Simulation summary

HSE06 hybrid DFT run on rhombohedral Li2NaInCl6 in R3, rhombohedral, -2.4% biaxial strain in the (10-10) plane finished: lowest zone-centre optic mode frequency (negative when imaginary) = 81.71 cm-1
DFT (PBEsol) run on cubic KBaV2O6 in Fm-3m, cubic finished: lowest zone-centre optic mode frequency (negative when imaginary) = -147.1 cm-1
HSE06+D3 run on tetragonal PH4Br in P4/nmm, tetragonal, +3% shear strain between [100] and [001] finished: lowest zone-centre optic mode frequency (negative when imaginary) = 61.93 cm-1
HISS run on Cd2Ni3Si in R-3m finished: lowest zone-centre optic mode frequency (negative when imaginary) = 114.7 cm-1
r2SCAN+D3(BJ) run on cubic Kr in Pm-3n, cubic finished: lowest zone-centre optic mode frequency (negative when imaginary) = 10.88 cm-1
DFT (PBEsol) run on SnSi7C8 in P-4m2 finished: lowest zone-centre optic mode frequency (negative when imaginary) = 108.3 cm-1
r2SCAN meta-GGA run on orthorhombic Y3NbO7 in Cmcm, orthorhombic finished: lowest zone-centre optic mode frequency (negative when imaginary) = -94.87 cm-1, mean electronic dielectric constant ε∞ = 4.520, orientationally averaged refractive index in the long-wavelength limit = 2.126
DFT (PBEsol) run on rhombohedral LuGaB2O6 in R-3, rhombohedral finished: lowest zone-centre optic mode frequency (negative when imaginary) = 128.1 cm-1, mean electronic dielectric constant ε∞ = 3.624, direction-averaged lattice contribution to the thermal conductivity at 300 K = 8.832 W/m·K, lattice thermal conductivity κ⊥ (normal to c) at 300 K = 8.998 W/m·K, lattice thermal conductivity parallel to c (300 K) = 8.500 W/m·K, average κL at 300 K (isotopically pure) = 8.915 W/m·K
HSE06 hybrid DFT run on cubic ScLaInSn in F-43m, cubic finished: lowest zone-centre optic mode frequency (negative when imaginary) = 97.27 cm-1
DFT (PBEsol) run on cubic Co in Pm-3n, cubic finished: lowest zone-centre optic mode frequency (negative when imaginary) = 120.0 cm-1
HSE06 hybrid DFT run on fluorite-type CrO2 finished: lowest zone-centre optic mode frequency (negative when imaginary) = 388.6 cm-1
DFT (PBEsol) run on rhombohedral BaPtAuIn in R3m, rhombohedral finished: lowest zone-centre optic mode frequency (negative when imaginary) = 63.46 cm-1, phonon contribution to the basal-plane electrical resistivity at 300 K = 16.59 μΩ·cm, phonon contribution to the c-axis resistivity at 300 K = 71.76 μΩ·cm, electron-phonon coupling constant λ = 0.492, electron mean free path at 300 K = 7.061 nm
r2SCAN meta-GGA run on orthorhombic MgPt2Ni in Cmmm, orthorhombic, +6.75% shear strain between [010] and [100] finished: lowest zone-centre optic mode frequency (negative when imaginary) = 63.04 cm-1
HISS run on SrCuSeF in P4/nmm finished: lowest zone-centre optic mode frequency (negative when imaginary) = 67.23 cm-1
MACE-MPA-0 (machine-learned potential) run on orthorhombic TaTiW2 in Imm2, orthorhombic finished: lowest zone-centre optic mode frequency (negative when imaginary) = 126.1 cm-1
r2SCAN meta-GGA run on monoclinic Sb3AlN3As in Pm, monoclinic finished: lowest zone-centre optic mode frequency (negative when imaginary) = -112.3 cm-1